| Formula | System | Functional | Remark | Work function of the adsorbate-covered surface [eV] |
|---|---|---|---|---|
| Ru(0001), with a quarter layer of O in hcp hollows (2×2) | intact adsorbed 1,3-dimethylimidazol-2-ylidene, coverage 0.99 per nm² | r2SCAN on r2SCAN+rVV10 geometries | a bond of the surface opens | 3.59 |